Computed values

FrNiBr3 (P63/mmc) by r2SCAN meta-GGA → lattice parameter a 7.684 Å, c 6.288 Å
Cs2Li3At5 (C2/m) by HSE06 hybrid DFT → volume 43 A^3/atom
Ag2 Al1 Ga1 Se8 Zn4 (No. 38) by PET-MAD-S 1.6 (machine-learned potential) → heat of formation -0.7 eV/atom
Al2 N8 Si3 Zn3 (No. 6), O-on-N substitution (ON) (site 6 of 8), site fraction 1/16 by HSE06 hybrid DFT → mean density of states in a window of roughly ±0.4 eV centred on E_F 0.149 states/eV per atom